formula, space group, case, functional, remark, γ_surf [J/m2]
Cu2 La1 P2, P3̄m1, "(101̄1) facet, slab thickness = 12.1 Å", PET-OMAD-S (machine-learned potential), -, 0.59
Ta3Ni4, I4/mmm, "(100) surface, 4.7 Å film", HSE06, doubtful: it includes the strain energy of another functional's geometry, 3.16